Calculated properties

According to r2SCAN meta-GGA, IrPdB (space group Fdd2) has a relative increase in electrical resistivity with temperature at room temperature of 0.37 % per K, a specific electrical resistance at 77 K of 6.4 μΩ-cm, a lowest 8 nm nanowire resistivity among the three axes at room temperature of 44 μΩ-cm, an electronic mean free path λ at room temperature weighted by contribution to the current of 5.0 nm, a Drude relaxation time at room temperature of 12 fs and a κe (Wiedemann–Franz, 300 K) of 20 W m-1 K-1. According to r2SCAN meta-GGA, K3TaF8 (space group P63mc) has a largest thickness-shear coupling k² of 4.6 %, a highest transverse thin-film piezoelectric coefficient e31,f of 0.26 C m⁻² and a largest energy harvesting figure of merit e31,f²/ε of 1.2 GPa. At the HSE06 + SOC level, holes in Ba2YScS5 (space group Cmc21) shows a Seebeck coefficient at 600 K and a carrier concentration of 1e+18 cm⁻³ of 576 μV/K, a Seebeck coefficient at 600 K and a carrier concentration of 1e+19 cm⁻³ of 380 μV/K, a Seebeck coefficient at 600 K and a carrier concentration of 1e+20 cm⁻³ of 195 μV/K and a Seebeck coefficient at 600 K and a carrier concentration of 1e+21 cm⁻³ of 73 μV/K. At the HSE06 + SOC level, n-type carriers in Ta2Co2AlSb (space group I-42d) shows a Seebeck coefficient at 900 K and a carrier concentration of 1e+18 cm⁻³ of -719 μV/K, a Seebeck coefficient at 900 K and a carrier concentration of 1e+19 cm⁻³ of -530 μV/K, a Seebeck coefficient at 900 K and a carrier concentration of 1e+20 cm⁻³ of -334 μV/K and a Seebeck coefficient at 900 K and a carrier concentration of 1e+21 cm⁻³ of -158 μV/K.